formula & system & theory & remark & ¹⁷O NMR quadrupolar coupling parameter C_Q [MHz] & EFG tensor asymmetry \\
\hline
amorphous InGaZnO4 (a-InGaZnO4) & O atom (bonded to 2 In, 1 Ga and 1 Zn; 3.77 Å from the defect) at an O vacancy holding one H (charge +1; as H on metal; the missing O was bonded to 1 In, 1 Ga and 1 Zn; nearest metals In at 1.9 Å, Ga at 2.3 Å, Zn at 2.4 Å, In at 2.8 Å and In at 3.4 Å) & r²SCAN & such values missed their lab check; a learned potential made the glass & -2.00 & 0.77 \\